Compound, Symmetry, Theory, Remark, Result
AgSeO4, No. 62, HSE06, -, calculated lowest direct bandgap 2.14 eV
CaAu2GeS4, No. 23, r²SCAN+rVV10, -, calculated lowest direct bandgap 1.59 eV; calculated fundamental gap including spin–orbit effects 1.12 eV
C9H14N3O10S3Tb, No. 2, r²SCAN+rVV10, 4f levels left out, calculated lowest direct bandgap 3.65 eV
Sr2MgGe2O7, P-421m, GW (G0W0@r²SCAN), -, "calculated lowest direct bandgap 6.77 eV; VBM quasiparticle weight Z 0.78; Z factor at the conduction band edge 0.85; calculated fundamental gap including spin–orbit effects 6.66 eV; calculated direct gap Eg,dir with spin-orbit coupling included 6.76 eV"
C18H18N4O4, No. 2, HSE06, -, calculated lowest direct bandgap 3.43 eV; calculated fundamental gap including spin–orbit effects 3.40 eV
NaAuI6, No. 2, HSE06, -, "calculated lowest direct bandgap 1.63 eV; calculated fundamental gap including spin–orbit effects 1.38 eV; calculated direct gap Eg,dir with spin-orbit coupling included 1.54 eV"
C4H7ON, No. 2, HSE06, -, calculated lowest direct bandgap 6.44 eV; calculated fundamental gap including spin–orbit effects 6.40 eV
Rb2Pb(CO3)2, R-3m, r2SCAN, -, calculated lowest direct bandgap 4.16 eV; calculated fundamental gap including spin–orbit effects 3.47 eV
GdHICl, No. 164, r²SCAN+rVV10, -, calculated lowest direct bandgap 2.96 eV; calculated fundamental gap including spin–orbit effects 2.50 eV
C11H15Cl6NO3, P21, HSE06, -, calculated lowest direct bandgap 5.31 eV; calculated fundamental gap including spin–orbit effects 5.31 eV
RbCaZrF7, No. 63, HSE06, -, calculated lowest direct bandgap 8.45 eV; calculated fundamental gap including spin–orbit effects 8.44 eV
CaMgRuH6, No. 216, HSE06, -, calculated lowest direct bandgap 4.15 eV; calculated fundamental gap including spin–orbit effects 4.09 eV
Rb2SCl4, I4/mmm, HSE06, -, calculated lowest direct bandgap 3.55 eV; calculated fundamental gap including spin–orbit effects 3.49 eV
Na2AgPaS4, No. 10, HSE06, -, "calculated lowest direct bandgap 1.75 eV; calculated fundamental gap including spin–orbit effects 1.60 eV; calculated direct gap Eg,dir with spin-orbit coupling included 1.60 eV"
Bi4O4Se3, No. 38, HSE06, -, "calculated lowest direct bandgap 1.59 eV; calculated fundamental gap including spin–orbit effects 0.69 eV; calculated direct gap Eg,dir with spin-orbit coupling included 0.82 eV"
BaZnCm2O5, No. 140, HSE06, -, calculated lowest direct bandgap 4.67 eV; calculated fundamental gap including spin–orbit effects 4.16 eV